First-principles data

BEEF-vdW run on tetragonal vanadium phosphide in I41md, at the lattice parameters of WP finished: lowest ω_opt(Γ) (< 0 if imaginary) = 194.8 cm-1
r2SCAN run on trigonal Al3P2As in P3m1, pressurized to 3 GPa finished: lowest ω_opt(Γ) (< 0 if imaginary) = 80.99 cm-1, average lattice thermal conductivity at 300 K = 62.16 W/m·K, lattice thermal conductivity perpendicular to the c axis at 300 K = 70.33 W/m·K, lattice thermal conductivity parallel to c (300 K) = 45.82 W/m·K, lattice thermal conductivity (κxx + κyy + κzz)/3 at 300 K with one isotope per element = 62.16 W/m·K